1. Li2Au2TiS4 in I-42m, tetragonal: DFT-r2SCAN ρ 5.237 g/cm³, mean nearest-neighbour distance 2.386 Å, lattice parameter a 5.853 Å, c-axis lattice parameter 10.81 Å, mean nearest-neighbour (NN) distance of gold for a coordination number of 4 2.518 Å
2. In3Ga2As4Sb in R3m, rhombohedral, biaxial ε_∥ = +1%, (0001) plane: DFT-PBEsol average volume per atom 27.6 Å^3/atom